{"formula": "trigonal lanthanum lutetium oxide (LaLuO3)", "sg": "P3m1, #156", "case": "(11-20) surface plane, 7.5 Å film", "xc": "PBE", "average nearest-neighbor distance ⟨dNN⟩ [Å]": 2.179, "film thickness (nucleus to nucleus) [Å]": 6.019, "shortest nearest-neighbor distance [Å]": 2.108}